First-principles data

| compound | case | theory | remark | ⁶⁷Zn quadrupole coupling C_Q (eQV_zz/h) [MHz] |
|---|---|---|---|---|
| low-density non-crystalline InGaZnO4 (mass density 5.53 g/cm³) | Zn atom (bonded to 4 O at 1.96 to 2.09 Å), defect-free, quenched sample 7 | r2SCAN with semicore states | such values missed their lab check; a learned potential made the glass | -27.4 |